Calculated properties

When an In atom (bonded to 6 O; 3.60 Å from the defect) at interstitial H (charge -1; as H on metal; nearest metals Ga at 1.6 Å, Zn at 1.8 Å, Ga at 3.0 Å, Zn at 3.2 Å and Ga at 3.3 Å) in amorphous InGaZnO4 of low density (5.24 g/cm³) is calculated with HSE06 on r2SCAN geometries (remark: such values missed their lab check, which had only other elements; a learned potential made the glass; usually not the lowest form at this charge; the sign means little, as η is near 1), the quadrupole coupling C_Q of ¹¹⁵In is -152 MHz.